Ag2Pb2NpO6 (space group No. 12); r2SCAN meta-GGA; magnetic moment 0.1 Bohr magnetons per atom
BaLa2CuO5 (space group No. 140); r2SCAN meta-GGA; magnetic moment 0.0 Bohr magnetons per atom [lab value: BaLa2CuO5 (La 422-phase, tetragonal P4/mbm): saturation moment per atom = 0.95 μB (per Cu atom)]
Ba3Sr12La (space group No. 123); r2SCAN meta-GGA; magnetic moment 0.0 Bohr magnetons per atom
Mn2NbV3O12 (space group No. 6); r2SCAN+U; magnetic moment 0.6 Bohr magnetons per atom
Y3GeC (space group No. 63); r2SCAN meta-GGA; magnetic moment 0.2 Bohr magnetons per atom
MnNiRuAl (space group No. 216); r2SCAN meta-GGA; magnetic moment 1.0 Bohr magnetons per atom
Na3Fe2PdO6 (space group No. 12); r2SCAN+U; magnetic moment 0.0 Bohr magnetons per atom
VNi12Ga3 (space group P4/mmm); r2SCAN meta-GGA; magnetic moment 0.1 Bohr magnetons per atom
ThCo9Si2 (space group No. 141); r2SCAN meta-GGA; magnetic moment 1.1 Bohr magnetons per atom
Cs3Rb2UO6 (space group C2/m); r2SCAN meta-GGA; magnetic moment 0.1 Bohr magnetons per atom
Pb3Mn5V2O16 (space group No. 164); r2SCAN+U; magnetic moment 0.7 Bohr magnetons per atom
VFe2Pt9 (space group No. 123); r2SCAN meta-GGA; magnetic moment 0.0 Bohr magnetons per atom